Computed values

crystal, space group, system, theory, remark, result
(110)-oriented MgZr4Zn surface, P4/mmm, slab thickness = 6.6 Å, PBEsol, -, surface formation energy 1.6 J/m2
LaYCu2, Fm-3m, "copper-site gold, 1 out of 16", TM, -, DOS near EF (about ±0.4 eV) 0.916 states/eV per atom
Au7CuIn2Sb2, Fmmm, "gold-site silver (6-fold site), 1 out of 14", LDA, doubtful: it includes the strain energy of another functional's geometry, energy of substitution 0.4 eV
MgLaRhSi2, I-4m2, -, r2SCAN, -, formation enthalpy -0.8 eV/atom
GdScO3, Pnma, -, HLE17, -, highest spin magnetic moment among all atomic sites 6.650 Bohr magnetons
(100)-oriented Ta4Ru surface, I4/m, slab thickness = 3.6 Å, PET-MAD-S 1.6 (machine-learned potential), -, surface formation energy 3.0 J/m2
In3GaS4Te2, Cm, "neutral tellurium-on-sulfur antisite defect (site 2 of 4), 30-atom supercell, referenced to the pure elements", r2SCAN, -, energy of formation 0.6 eV
dipotassium hexabromoosmate (K2OsBr6), C2/m, "(001) face, slab thickness = 5.9 Å", HSE06, -, mean nearest-neighbour (NN) spacing 2.680 angstrom; film thickness t from the outermost nuclear positions 3.148 angstrom; minimum distance between any two atoms 2.466 angstrom
(11-20)-oriented MgBeZnTe3 surface, P3m1, slab thickness = 6.4 Å, r2SCAN, -, IP 5.7 eV
Ni3Ge, I4/mmm, "(100) surface, 3.6 Å film", HSE06, -, calculated band gap 0.0 eV
Sc2RhPd, P4/mmm, -, PBEsol, -, formation enthalpy -0.9 eV/atom
BaAu2AgGa, I-4m2, -, MS0, -, DOS near EF (about ±0.4 eV) 0.410 states/eV per atom
GaAl2B2N5, Imm2, -, MACE-MPA-0 (machine-learned potential), -, "polycrystalline shear modulus in the Voigt-Reuss-Hill approximation 128.8 GPa; aggregate Young's modulus Y (VRH) 322.3 GPa; Voigt-Reuss-Hill Poisson ratio ν_VRH 0.252; estimated Vickers hardness (empirical correlation) 19.45 GPa; speed of sound (longitudinal, polycrystalline) 9.731 km/s; transverse sound velocity vt of the polycrystalline aggregate 5.606 km/s"
HfSi2, C2/c, "Ca substituting for Hf, 1 in 10", HSE06, -, DOS near EF (about ±0.4 eV) 0.155 states/eV per atom
Ge3Si, C2, "As substituting for Si (next to 3 Ge and 1 Si), 1 in 6", r2SCAN, -, a 8.397 angstrom; unit-cell parameter b 8.358 angstrom; c 6.976 angstrom; average nearest-neighbor distance at the 4-coordinate dopant site 2.534 angstrom; per-atom volume change ΔV/V0 1.208 %
FeMn2CoNi8, P-31m, -, PBEsol+SOC, -, net magnetic moment μ 1.3 Bohr magnetons per atom